K2Pb2O3 (space group I2_13, no. 199) | DFT (r2SCAN) | theoretical density: 5.95 g cm⁻³ | ΔE vs. competing phases: -55 meV per atom | atomization energy per atom: 3.69 eV atom⁻¹; vs measured: density = 5.98 g/cm³ (cubic)
LiBrO3·H2O (space group P1, no. 1) | rev-vdW-DF2 | theoretical density: 2.77 g cm⁻³
NaSnI3 (space group Cm) | r2SCAN+rVV10 | theoretical density: 4.53 g cm⁻³ | atomization energy per atom: 2.67 eV atom⁻¹
BiGeNbO6 (space group P312, no. 149) | r2SCAN+rVV10 | theoretical density: 6.90 g cm⁻³ | atomization energy per atom: 5.52 eV atom⁻¹
ordered In0.5Al0.5S (space group I4/mcm, no. 140) | rev-vdW-DF2 | theoretical density: 3.74 g cm⁻³ | electronic density of states at the Fermi level N(EF): 0.055 per eV per atom
BiPaO4 (space group R-3m) | DFT (r2SCAN) | theoretical density: 10.12 g cm⁻³ | ΔE vs. competing phases: -55 meV per atom | atomization energy per atom: 6.18 eV atom⁻¹
La7Sn2Sb5 (space group I4/mmm) | r2SCAN+rVV10 | theoretical density: 6.18 g cm⁻³ | ΔE vs. competing phases: 82 meV per atom | atomization energy per atom: 4.88 eV atom⁻¹ | electronic density of states at the Fermi level N(EF): 0.54 per eV per atom
CaRh2As2 (space group I4/mmm, no. 139) | DFT (PBEsol) | theoretical density: 7.50 g cm⁻³ | electronic density of states at the Fermi level N(EF): 0.67 per eV per atom
YIrP (space group P-6m2, no. 187), ISPIN = 1 | DFT (r2SCAN) | theoretical density: 9.16 g cm⁻³ | electronic density of states at the Fermi level N(EF): 0.633 per eV per atom
chalcopyrite silver gallium diselenide | DFT (r2SCAN) | theoretical density: 5.60 g cm⁻³ | ΔE vs. competing phases: -39 meV per atom | atomization energy per atom: 3.23 eV atom⁻¹; vs measured: density = 5.71 g/cm³ (single crystal), cohesive energy = 3.651 eV per atom (mass spectrometry)
CaGa2O2Se2 (space group P-3m1, no. 164) | r2SCAN+rVV10 | theoretical density: 4.53 g cm⁻³ | ΔE vs. competing phases: 37 meV per atom | atomization energy per atom: 4.57 eV atom⁻¹
Na5PbSb (space group Cm) | DFT (r2SCAN) | theoretical density: 3.84 g cm⁻³ | ΔE vs. competing phases: 106 meV per atom | atomization energy per atom: 1.86 eV atom⁻¹ | electronic density of states at the Fermi level N(EF): 0.30 per eV per atom
Zr4AsSBr4 (space group P-3m1, no. 164) | vdW-DF3-opt2 | theoretical density: 5.58 g cm⁻³ | ΔE vs. competing phases: 72 meV per atom | electronic density of states at the Fermi level N(EF): 0.30 per eV per atom
SrAg2Ge2 (space group I4/mmm) | DFT (r2SCAN) | theoretical density: 6.93 g cm⁻³ | ΔE vs. competing phases: -3 meV per atom | atomization energy per atom: 3.42 eV atom⁻¹ | electronic density of states at the Fermi level N(EF): 0.29 per eV per atom
lanthanum dioxycarbonate (space group Cmcm, no. 63) | DFT (r2SCAN) | theoretical density: 5.33 g cm⁻³ | ΔE vs. competing phases: 22 meV per atom | atomization energy per atom: 6.74 eV atom⁻¹
ScPtBe (space group Cmcm) | DFT (r2SCAN) | theoretical density: 8.94 g cm⁻³ | atomization energy per atom: 5.43 eV atom⁻¹ | electronic density of states at the Fermi level N(EF): 0.518 per eV per atom